First-principles data

crystal, space group, theory, formation energy from the elements [eV per atom]
BiGaO₃, #8, LDA, -1.68